formula; case; theory; remark; result
amorphous SiO2 with 4.1 OH per nm²; "reaction [C6H5O3P]H* + Ru(EtCp)2 → [C6H5O3P]Ru(EtCp)* + EtCpH (Ru(EtCp)2 = bis(ethylcyclopentadienyl)ruthenium) at a full inhibitor layer of phenylphosphonic acid (bound by PhPO3H2 + OH* → PC6H6O3* + H2O; 3.4 per nm²), less one molecule per cell,, 1.45 nm² cell"; rev-vdW-DF2//r2SCAN+rVV10; "not checked against measurements; an unconfirmed saddle; one patch of a glass that a learned potential made; the slab has a lower form"; "ETS relative to the separated reactants 1.75 eV; activation energy Ea referenced to the adsorbed state 2.51 eV"
bare Ru(0001); "reaction HfCp2Me2 → C12H15Hf* + H* (by C-H scission; HfCp2Me2 = bis(cyclopentadienyl)dimethylhafnium) at a full inhibitor layer of (dimethylamino)trimethylsilane (bound by SiMe3(NMe2) → SiC5H14N* + ½ H2; 1.9 per nm²), 1.57 nm² cell"; optB88-vdW//r2SCAN+rVV10; "not checked against measurements; the inhibitors move aside, over an unknown barrier"; "ETS relative to the separated reactants -0.01 eV; activation energy Ea referenced to the adsorbed state 0.74 eV; ETS(inhibited) − ETS(uninhibited), each at its best site 0.95 eV; adsorbed-product state energy with respect to the isolated reactants -0.81 eV"
Mo(110) surface covered by half a monolayer of oxygen on triply coordinated sites in a (2×1) pattern; "reaction Ru(tmm)(CO)3 → RuC6H6O2* + CO* (Ru(tmm)(CO)3 = tricarbonyl(trimethylenemethane)ruthenium) at a full inhibitor layer of butanethiol (bound by BuSH → C4H9S* + ½ H2; 5.0 per nm²), less one molecule per cell,, supercell area of 1.82 nm²"; r2SCAN+rVV10; "not checked against measurements; a higher saddle may lie on the way; an unconfirmed saddle; the reference layer relaxed to a lower form"; "ETS relative to the separated reactants 1.69 eV; activation energy Ea referenced to the adsorbed state 2.16 eV; ETS(inhibited) − ETS(uninhibited), each at its best site 2.15 eV"
bare (111) face of platinum; "reaction [C4H10O3P]* + Ru(tmm)(CO)3 → [C4H10O3P]Ru(tmm)(CO)2* + CO (Ru(tmm)(CO)3 = tricarbonyl(trimethylenemethane)ruthenium) at a full inhibitor layer of butylphosphonic acid (bound by BuPO3H2 → PC4H10O3* + ½ H2; 4.8 per nm²), supercell area of 1.67 nm²"; rev-vdW-DF2//r2SCAN+rVV10; "not checked against measurements; an unconfirmed saddle"; "ETS relative to the separated reactants 1.40 eV; activation energy Ea referenced to the adsorbed state 1.70 eV"